DFT results

formula  symmetry  case  theory  remark  result  experimental value
SrVSi2O6  C2/c  -  r2SCAN+U  -  largest atomic moment 2.26 μB; magnetisation 0.00 T; lead of parallel spins over the best other order -37.8 meV per magnetic atom  -
OsPt3Sb3As3Te2  P2_1  neutral antimony monovacancy, Sb-rich  r2SCAN+rVV10  -  formation energy 3.5 eV  -
Ta3W4C3  I4/mmm  (001) surface plane  RPBE  -  adsorption energy of whole H2 in RPBE -0.10 eV  -
NaCl-type radium oxide  -  -  r²SCAN  -  shear modulus 32 GPa; Young's modulus 83 GPa  -
Ca3LaN3  P6_3/mmc  -  r²SCAN  -  volume 19 Å³ per atom  -
BaLa2O4  Pnma  -  r²SCAN  -  volume 18 Å³ per atom  -
Mg7Ti10N18  C2  -  r²SCAN  -  density 4.28 g/cm³; energy above competing phases 21 meV/atom; cohesive energy 5.71 eV/atom  -
Zr4VMo12SbO48  P3  -  r2SCAN+rVV10  -  density 4.17 g/cm³; energy above competing phases 57 meV/atom; cohesive energy 6.00 eV/atom  -
B4As2O9  P3  -  r²SCAN  -  formation energy -2.1 eV per atom  -
Mn3Al2B2  Cmmm  -  r²SCAN  -  largest atomic moment 2.97 μB; magnetisation 0.00 T; size of the spin polarisation at Fermi level 0.00 %; lead of parallel spins over the best other order -45 meV per magnetic atom  -
Ti29N30  P4/m  -  r²SCAN  -  bulk modulus 290 GPa  -
Zr2TaN3  I4/mmm  (110) surface plane  r²SCAN  -  work function 2.4 eV  -
Mg2PdAu5Zn2Al2  P-3m1  (01-13) surface plane  r²SCAN  perhaps lowered by a distortion  surface energy 0.9 J/m²  -
W3BeB3  Cmcm  -  r2SCAN, with the LDA for the positron  -  positron lifetime in the perfect crystal 97 ps  -
Pt5Cu3P2  I4/mmm  (114) surface  r²SCAN  -  work function 5.3 eV  -
Mg4CoIr6P6  Im-3m  -  r²SCAN  the magnetic order is undecided  largest atomic moment 1.45 μB; magnetisation 0.07 T; size of the spin polarisation at Fermi level 14 %  -
In2W6N9  P-62m  -  r²SCAN  -  volume 14 Å³ per atom  -
CoMnSnF6  R3  (01-15) surface plane  r²SCAN  -  surface energy 0.4 J/m²  -
Th2Tc2CoNiSi4  Ibam  (011) surface plane  r²SCAN  -  surface energy 1.9 J/m²  -
rocksaline MgWN2  -  -  r2SCAN+rVV10, harmonic  -  lowest optical phonon at Γ (negative if imaginary) by r2SCAN 94 cm⁻¹; highest phonon at Γ without the LO shift by r2SCAN 812 cm⁻¹; lowest phonon among the waves that double the cell (negative if imaginary) by r2SCAN 64 cm⁻¹; most imaginary phonon (negative, or 0 if there is none) by r2SCAN 0 cm⁻¹; top of the phonon spectrum by r2SCAN 812 cm⁻¹; mean phonon frequency by r2SCAN 450 cm⁻¹  -
Zn2(NH2)F3  Pmn2_1  -  derived from HSE06, and from the study of self-trapping (r2SCAN, with the carrier's self-interaction removed), with any spin-orbit correction  -  calculated band gap, with any spin-orbit shift, less the depth of the self-trapped hole's level 2.81 eV  -
Fe6CoPd  P4/mmm  (102) surface plane  r²SCAN  -  surface energy 2.4 J/m²  -
W3Ge  P4/nmm  -  r²SCAN  -  calculated band gap 0.0 eV  -
Ca8As2S5  P2_1/c  -  HSE  -  calculated least direct gap 1.90 eV  -
potassium gallium disulfide  I-42d  -  r2SCAN+rVV10  -  bulk modulus 36 GPa  -
Cu2CdO4  P2/c  -  r²SCAN  -  bulk modulus 79 GPa  -
tungstia  P2/c  -  r²SCAN  -  calculated band gap 2.8 eV  WO3 (P21/c): band gap 2.8 eV (n-type)
RbNa2Al4Ti6N13  P-3m1  -  r2SCAN+rVV10  -  density 4.14 g/cm³; energy above competing phases 54 meV/atom; cohesive energy 5.74 eV/atom  -
AlW6N9  P6_3/mcm  -  r²SCAN  -  shear modulus 148 GPa; Young's modulus 374 GPa  -
Ti3Cu4Sn4  P-43m  -  r²SCAN  -  net magnetic moment 0.0 μB per atom  -
ZnBe3Te4  P3m1  -  r2SCAN+rVV10  -  formation energy -0.5 eV per atom  -
silver thioaluminate  P-4m2  (001) surface plane  r2SCAN+rVV10  -  surface energy 0.7 J/m²  -